Relaxed structures from a DFT study of these cases, among others:
- the reaction Zn(CH3)* + F* + CH4(g) → Zn(CH3)2* + HF(g) at a top Zn atom (originally bonded to 5 F) on ZnF2(101)
- the reaction Zn(CH3)2* → Zn vacancy + Zn(CH3)2(g) at a top Zn atom (originally bonded to 5 F) on ZnF2(101)
- the reaction Zn* + 2 F* → Zn vacancy + ZnF2(g) at a top Zn atom (originally bonded to 5 F) on ZnF2(101)
- the reaction Zn* + 2 F* + 2 CH4(g) → Zn vacancy + Zn(CH3)2(g) + 2 HF(g) at a top Zn atom (originally bonded to 5 F) on ZnF2(101)
- the etch reaction ZnF2(s) + 2 CH4(g) → Zn(CH3)2(g) + 2 HF(g) of bulk ZnF2 (P42/mnm)
- the reaction Zn(CH3)* + F* + Al(CH3)3(g) → Zn(CH3)2* + AlF(CH3)2(g) at a top Zn atom (originally bonded to 5 F) on ZnF2(101)
- the reaction Zn* + 2 F* + 2 Al(CH3)3(g) → Zn vacancy + Zn(CH3)2(g) + 2 AlF(CH3)2(g) at a top Zn atom (originally bonded to 5 F) on ZnF2(101)
- a top Zn atom (originally bonded to 5 F) carrying 1 CH3 (the surface has 1 F fewer) on ZnF2(101)

They can include metastable forms and reference structures, such as a clean host or a free molecule. Learned potentials proposed many of the starting structures, and made any amorphous part.

A slab (C2F78H6Zn40), relaxed in r2SCAN+rVV10 with the first 20 atoms held:
126
Lattice="10.9191 0 0 -1.7842 12.0526 0 0 0 30" pbc="T T F"
F 0.823 0.425 6
F 6.703 0.678 6
F 4.835 2.836 6.001
F -0.206 3.088 6.001
F 8.846 5.247 6
F 3.805 5.499 6
F 1.936 7.656 6.001
F 7.816 7.91 6.001
F 5.948 10.068 6
F 0.908 10.32 6
Zn 4.981 1.09 6.784
Zn 1.267 2.139 6.784
Zn 8.992 3.501 6.785
Zn 5.278 4.55 6.784
Zn 2.083 5.91 6.784
Zn 9.289 6.961 6.784
Zn 6.094 8.322 6.785
Zn 2.38 9.37 6.784
Zn -0.814 10.732 6.784
Zn 6.392 11.782 6.784
F 3.067 1.214 7.424
F 8.976 1.482 7.418
F 7.063 3.628 7.438
F 2.065 3.889 7.442
F 0.163 6.022 7.427
F 6.069 6.302 7.419
F 4.171 8.439 7.42
F -0.829 8.715 7.435
F 8.183 10.841 7.407
F 3.177 11.123 7.416
F 5.689 1.321 8.639
F 0.738 1.613 8.635
F 9.713 3.732 8.637
F 4.719 4.036 8.647
F 8.75 6.415 8.638
F 6.806 8.533 8.64
F -0.078 10.975 8.626
F 5.852 11.24 8.629
F 2.791 6.138 8.651
F 1.852 8.871 8.652
Zn 2.424 0.669 9.295
Zn 9.781 1.82 9.296
Zn 6.365 3.073 9.323
Zn 2.856 4.217 9.344
Zn -0.498 5.468 9.318
Zn 6.871 6.609 9.289
Zn 3.512 7.888 9.293
Zn -0.009 9.095 9.332
Zn 7.526 10.281 9.277
Zn 3.974 11.441 9.286
F 7.955 2.063 10.044
F 0.137 7.213 10.034
F 8.169 12 10.021
F 2.999 2.371 10.132
F 1.043 4.445 10.101
F 7.041 4.775 10.086
F 5.055 6.852 10.073
F 9.083 9.275 10.058
F 4.159 9.593 10.071
F 2.186 11.699 10.088
F 1.66 0.124 11.108
F 10.581 2.232 11.146
F 7.663 7.066 11.138
F 2.739 7.408 11.146
F 6.77 9.798 11.138
F 4.783 11.892 11.118
F 5.611 2.583 11.18
F 3.631 4.619 11.227
F 9.676 4.979 11.19
F 0.783 9.519 11.24
Zn 10.754 0.318 11.852
Zn 7.207 1.565 11.867
Zn 7.857 5.227 11.926
Zn 4.284 6.37 11.905
Zn 0.896 7.593 11.864
Zn 8.312 8.755 11.913
Zn 4.97 10.067 11.903
Zn 3.756 2.731 12.03
Zn 0.315 3.895 11.983
Zn 1.45 11.308 11.989
F 8.881 0.571 12.516
F 7.913 3.319 12.586
F 5.986 5.501 12.608
F 1.016 5.687 12.555
F -0.969 7.732 12.566
F 4.959 8.16 12.62
F 3.107 10.287 12.625
F 9.056 10.431 12.588
F 3.883 0.923 12.747
F 1.914 2.997 12.832
F 0.596 0.571 13.632
F 6.663 1.047 13.728
F 4.596 3.317 13.843
F 3.648 5.972 13.802
F 1.652 7.876 13.77
F 7.63 8.229 13.812
F 5.767 10.405 13.784
F -0.393 3.528 13.883
F 8.523 5.559 13.883
F 0.895 10.676 13.98
Zn 2.434 9.56 14.311
Zn 8.409 0.138 14.393
Zn 8.607 3.579 14.444
Zn 1.653 5.913 14.422
Zn 9.401 7.338 14.446
Zn 5.706 8.476 14.444
Zn 5.386 5.094 14.455
Zn -1.191 10.84 14.471
Zn 1.326 2.532 14.779
Zn 5.365 1.938 15.001
F 6.726 3.836 15.162
F -0.08 6.345 15.215
F -1.011 9.068 15.174
F 8.726 1.856 15.257
F 2.06 4.333 15.31
F 5.815 6.767 15.311
F 3.952 9.05 15.255
F 7.962 11.164 15.259
H 2.171 0.439 15.925
C 1.471 1.232 16.216
H 3.304 11.866 16.321
H 0.484 0.8 16.402
C 5.155 0.873 16.588
H 1.834 1.664 17.149
H 6.033 1.004 17.224
H 4.265 1.14 17.155

A slab (C2F78H6Zn40), relaxed in r2SCAN+rVV10 with the first 20 atoms held:
126
Lattice="10.9191 0 0 -1.7842 12.0526 0 0 0 30" pbc="T T F"
F 0.823 0.425 6
F 6.703 0.678 6
F 4.835 2.836 6.001
F -0.206 3.088 6.001
F 8.846 5.247 6
F 3.805 5.499 6
F 1.936 7.656 6.001
F 7.816 7.91 6.001
F 5.948 10.068 6
F 0.908 10.32 6
Zn 4.981 1.09 6.784
Zn 1.267 2.139 6.784
Zn 8.992 3.501 6.785
Zn 5.278 4.55 6.784
Zn 2.083 5.91 6.784
Zn 9.289 6.961 6.784
Zn 6.094 8.322 6.785
Zn 2.38 9.37 6.784
Zn -0.814 10.732 6.784
Zn 6.392 11.782 6.784
F 3.064 1.205 7.433
F 8.974 1.479 7.417
F 7.071 3.613 7.413
F 2.068 3.892 7.412
F 0.16 6.034 7.415
F 6.071 6.305 7.414
F 4.178 8.456 7.443
F -0.839 8.719 7.441
F 8.179 10.857 7.439
F 3.17 11.119 7.441
F 5.7 1.302 8.639
F 0.739 1.603 8.639
F 9.706 3.727 8.639
F 4.745 4.02 8.635
F 2.807 6.148 8.631
F 8.74 6.433 8.63
F 6.815 8.551 8.636
F 1.838 8.843 8.636
F -0.084 10.965 8.641
F 5.833 11.248 8.644
Zn 2.408 0.643 9.324
Zn 9.783 1.796 9.288
Zn 6.416 3.054 9.283
Zn 2.873 4.232 9.288
Zn -0.511 5.498 9.283
Zn 6.859 6.631 9.293
Zn 3.507 7.904 9.314
Zn -0.028 9.061 9.329
Zn 7.494 10.3 9.325
Zn 3.966 11.434 9.324
F 1.045 4.462 10.023
F 7.044 4.774 10.048
F 7.968 2.022 10.054
F 3.026 2.377 10.061
F 5.055 6.87 10.069
F 0.127 7.203 10.081
F 9.075 9.312 10.103
F 2.178 11.704 10.135
F 8.173 12.005 10.078
F 4.077 9.609 10.166
F -0.33 2.238 11.139
F 5.654 2.554 11.12
F 9.642 4.988 11.132
F 7.684 7.07 11.128
F 2.741 7.373 11.146
F 1.673 0.167 11.192
F 3.644 4.659 11.153
F 0.827 9.497 11.163
F 6.695 9.792 11.153
F 4.739 11.867 11.207
Zn 0.292 3.965 11.848
Zn 10.784 0.379 11.92
Zn 7.205 1.53 11.896
Zn 3.829 2.784 11.891
Zn 7.83 5.217 11.89
Zn 4.282 6.374 11.931
Zn 0.939 7.647 11.934
Zn 8.271 8.794 11.918
Zn 4.865 10.041 12.043
Zn 1.486 11.199 12.025
F 8.905 0.66 12.579
F 1.94 2.995 12.592
F 7.855 3.299 12.567
F 5.976 5.473 12.574
F 0.998 5.677 12.551
F -0.944 7.846 12.597
F 5.006 8.114 12.605
F 3.971 0.927 12.66
F 8.901 10.555 12.654
F 3.056 10.26 12.947
F 4.658 3.268 13.682
F -0.46 3.492 13.737
F 0.542 10.756 13.709
F 0.584 0.824 13.846
F 6.588 0.986 13.815
F 8.57 5.515 13.806
F 3.642 5.819 13.836
F 1.759 7.845 13.774
F 7.654 8.192 13.765
F 5.878 10.419 13.784
Zn 8.477 0.054 14.422
Zn 1.205 2.528 14.377
Zn 8.557 3.502 14.423
Zn 5.466 4.924 14.431
Zn 1.729 5.877 14.403
Zn 9.454 7.189 14.417
Zn 5.81 8.32 14.443
Zn 4.827 1.349 14.52
Zn -1.192 10.587 14.491
Zn 2.379 9.521 14.831
F 8.842 1.778 15.219
F 6.849 3.845 15.24
F 1.871 4.07 15.206
F 0.004 6.207 15.193
F 4.209 8.85 15.243
F 5.951 6.569 15.261
F -1.144 8.849 15.296
F 8.123 11.192 15.327
H 2.54 0.948 15.386
C 3.45 1.342 15.872
H 3.286 2.359 16.233
C 1.534 9.942 16.531
H 0.716 10.661 16.467
H 3.622 0.691 16.726
H 1.126 9.016 16.942
H 2.274 10.332 17.232

A slab (C2F78H6Zn40), relaxed in r2SCAN+rVV10 with the first 20 atoms held:
126
Lattice="10.9191 0 0 -1.7842 12.0526 0 0 0 30" pbc="T T F"
F 0.823 0.425 6
F 6.703 0.678 6
F 4.835 2.836 6.001
F -0.206 3.088 6.001
F 8.846 5.247 6
F 3.805 5.499 6
F 1.936 7.656 6.001
F 7.816 7.91 6.001
F 5.948 10.068 6
F 0.908 10.32 6
Zn 4.981 1.09 6.784
Zn 1.267 2.139 6.784
Zn 8.992 3.501 6.785
Zn 5.278 4.55 6.784
Zn 2.083 5.91 6.784
Zn 9.289 6.961 6.784
Zn 6.094 8.322 6.785
Zn 2.38 9.37 6.784
Zn -0.814 10.732 6.784
Zn 6.392 11.782 6.784
F 3.063 1.209 7.417
F 8.97 1.481 7.418
F 7.074 3.616 7.437
F 2.074 3.89 7.423
F 0.158 6.044 7.417
F 6.07 6.301 7.419
F 4.175 8.436 7.429
F -0.834 8.714 7.436
F 8.181 10.838 7.412
F 3.179 11.117 7.423
F 5.704 1.305 8.637
F 0.727 1.615 8.634
F 9.701 3.742 8.642
F 4.754 4.015 8.643
F 2.815 6.132 8.638
F 8.727 6.45 8.636
F 6.798 8.539 8.647
F 1.848 8.842 8.646
F -0.091 10.965 8.635
F 5.851 11.247 8.639
Zn 2.41 0.667 9.292
Zn 9.756 1.814 9.29
Zn 6.41 3.044 9.324
Zn 2.895 4.207 9.318
Zn -0.522 5.522 9.28
Zn 6.846 6.613 9.299
Zn 3.512 7.88 9.312
Zn -0.024 9.058 9.316
Zn 7.518 10.282 9.288
Zn 3.98 11.44 9.31
F 1.052 4.497 10.005
F 8.17 11.999 10.022
F 7.957 2.02 10.097
F 3.025 2.364 10.096
F 7.024 4.774 10.083
F 5.046 6.838 10.093
F 0.14 7.215 10.098
F 9.075 9.278 10.086
F 4.157 9.589 10.086
F 2.171 11.687 10.067
F 1.623 0.135 11.128
F -0.325 2.247 11.124
F 9.624 5.026 11.12
F 5.634 2.532 11.161
F 3.644 4.61 11.203
F 7.643 7.068 11.158
F 2.75 7.379 11.175
F 0.774 9.516 11.177
F 6.761 9.798 11.154
F 4.765 11.868 11.187
Zn 0.292 4.013 11.789
Zn 10.764 0.365 11.852
Zn 7.799 5.224 11.93
Zn 8.299 8.763 11.923
Zn 4.953 10.02 11.945
Zn 1.432 11.236 11.948
Zn 7.165 1.524 11.98
Zn 3.834 2.717 12.016
Zn 4.279 6.322 11.956
Zn 0.957 7.679 11.959
F 8.957 0.604 12.545
F 1.887 3.025 12.579
F 7.874 3.316 12.56
F 0.985 5.731 12.573
F -0.932 7.863 12.626
F 4.982 8.094 12.609
F 3.063 10.192 12.613
F 9 10.53 12.601
F 3.775 0.875 12.667
F 5.939 5.427 12.666
F -0.495 3.572 13.64
F 4.584 3.189 13.818
F 8.592 5.573 13.799
F 7.649 8.238 13.812
F 5.795 10.356 13.799
F 0.668 10.557 13.824
F 0.702 0.719 13.864
F 6.813 1.055 13.892
F 3.557 5.809 13.868
F 1.725 7.964 13.853
Zn 1.04 2.519 14.29
H 2.98 11.839 14.34
Zn 8.45 0.108 14.412
Zn 8.567 3.497 14.408
Zn 1.689 5.837 14.43
Zn 9.445 7.231 14.444
Zn 5.727 8.337 14.44
Zn -1.213 10.593 14.438
Zn 5.383 4.842 14.538
Zn 2.514 9.728 14.472
F 9.12 1.832 15.188
F 1.751 3.978 15.218
F 0.01 6.253 15.236
F 6.952 3.95 15.272
F 5.817 6.597 15.251
F -1.071 8.899 15.325
F 4.035 8.856 15.265
F 8.066 11.165 15.257
C 2.822 11.807 15.419
Zn 4.727 1.742 15.681
H 1.817 11.572 15.776
H 3.626 11.373 16.011
H 4.095 4.188 16.276
C 4.524 3.322 16.803
H 5.469 3.616 17.258
H 3.807 3.121 17.605

A slab (C2F78H6Zn40), relaxed in r2SCAN+rVV10 with the first 20 atoms held:
126
Lattice="10.9191 0 0 -1.7842 12.0526 0 0 0 30" pbc="T T F"
F 0.823 0.425 6
F 6.703 0.678 6
F 4.835 2.836 6.001
F -0.206 3.088 6.001
F 8.846 5.247 6
F 3.805 5.499 6
F 1.936 7.656 6.001
F 7.816 7.91 6.001
F 5.948 10.068 6
F 0.908 10.32 6
Zn 4.981 1.09 6.784
Zn 1.267 2.139 6.784
Zn 8.992 3.501 6.785
Zn 5.278 4.55 6.784
Zn 2.083 5.91 6.784
Zn 9.289 6.961 6.784
Zn 6.094 8.322 6.785
Zn 2.38 9.37 6.784
Zn -0.814 10.732 6.784
Zn 6.392 11.782 6.784
F 3.06 1.213 7.424
F 8.969 1.475 7.422
F 7.074 3.618 7.429
F 2.068 3.891 7.431
F 0.16 6.023 7.414
F 6.068 6.306 7.422
F 4.173 8.442 7.428
F -0.832 8.718 7.436
F 8.184 10.847 7.418
F 3.187 11.118 7.407
F 5.707 1.312 8.635
F 0.717 1.616 8.639
F 9.699 3.713 8.642
F 4.75 4.025 8.642
F 2.804 6.139 8.643
F 8.742 6.416 8.629
F 6.815 8.544 8.64
F -0.106 10.984 8.639
F 5.857 11.239 8.636
F 1.847 8.864 8.653
Zn 2.393 0.689 9.312
Zn 9.752 1.788 9.302
Zn 6.416 3.055 9.314
Zn 2.878 4.209 9.322
Zn -0.507 5.464 9.282
Zn 6.863 6.62 9.297
Zn 3.517 7.889 9.3
Zn -0.019 9.093 9.318
Zn 7.531 10.287 9.29
Zn 3.981 11.446 9.289
F 0.12 7.209 10.024
F 2.155 11.662 10.02
F 7.962 2.031 10.105
F 3.045 2.372 10.098
F 1.047 4.455 10.059
F 7.042 4.78 10.076
F 5.06 6.878 10.093
F 9.088 9.288 10.086
F 4.144 9.602 10.092
F 8.153 11.992 10.075
F 9.66 4.976 11.141
F 7.69 7.071 11.131
F 2.726 7.395 11.147
F 4.777 11.892 11.144
F 1.61 0.134 11.153
F 10.566 2.214 11.152
F 5.675 2.591 11.161
F 3.659 4.653 11.177
F 0.781 9.505 11.229
F 6.77 9.794 11.157
Zn 0.888 7.565 11.845
Zn 10.724 0.366 11.931
Zn 0.285 3.912 11.901
Zn 7.844 5.216 11.911
Zn 4.268 6.364 11.939
Zn 8.304 8.769 11.929
Zn 4.968 10.072 11.924
Zn 1.452 11.265 11.905
Zn 7.172 1.54 11.99
Zn 3.888 2.789 12.016
F 3.888 0.897 12.543
F 8.892 0.583 12.644
F 1.951 2.993 12.613
F 7.904 3.316 12.611
F 6.002 5.564 12.619
F 0.971 5.665 12.558
F -0.953 7.805 12.577
F 4.912 8.159 12.622
F 3.088 10.292 12.645
F 9.063 10.497 12.612
F 0.674 0.67 13.83
F 6.593 0.967 13.823
F -0.341 3.402 13.797
F 4.584 3.414 13.768
F 8.663 5.557 13.787
F 3.563 5.946 13.829
F 1.6 7.851 13.754
F 7.649 8.216 13.816
F 5.797 10.34 13.792
F 0.854 10.668 14.017
Zn 2.398 9.505 14.287
H 3.206 1.236 14.353
Zn 1.455 2.428 14.446
Zn 8.647 3.569 14.449
Zn 1.658 5.828 14.414
Zn 9.447 7.289 14.434
Zn 5.695 8.42 14.43
Zn 8.291 0.134 14.542
Zn 5.459 4.981 14.453
Zn -1.213 10.741 14.466
F -0.027 6.312 15.247
F -1.008 9.001 15.23
F 3.918 9.018 15.243
F 8.876 1.865 15.27
F 1.817 4.14 15.299
F 6.949 4.052 15.27
F 5.758 6.718 15.278
F 8.009 11.201 15.262
C 3.247 1.443 15.428
Zn 5.141 0.847 15.614
H 3.331 2.48 15.751
H 2.637 0.807 16.069
H 5.149 11.119 16.079
C 4.803 12.032 16.581
H 7.419 0.671 16.75
H 4.476 11.697 17.568
